PBEsol gives W on Ge's site in rutile GeO2 in P42/mnm (charge +1, 1 unpaired electron) a distance from W to O (the 2 nearest O) of 1.94 Å, a stretching force constant between W and O (the 2 nearest O) of 9.6 eV/Å², a distance from W to O (the 3rd to 6th nearest O) of 1.95 Å and a stretching force constant between W and O (the 3rd to 6th nearest O) of 12.5 eV/Å².